## CdZn3S4 (P3m1)
PBE+D3 results
remark: doubtful: it includes the strain energy of another functional's geometry
formation energy: -0.83 eV per atom

## Pb2Cd2SeTe3 (Pmmm)
r2SCAN meta-GGA results
formation energy: -0.46 eV per atom

## RhPt (P4/mmm), (110) biaxial strain, ε_∥ = +1.6%, ε_⊥ = 0
optB88-vdW results
density of states within about 0.2 eV of the Fermi level: 1.989 states/eV per atom
energy relative to the unstrained cell: 13.66 meV/atom
mean in-plane stress, positive in tension: 7.685 GPa

## Fe3CoB2 (Fmm2)
PBE+rVV10L results
density of states within about 0.2 eV of the Fermi level: 0.735 states/eV per atom
spin polarisation near the Fermi level: -17.26 %
largest spin moment on one atom: 1.953 μB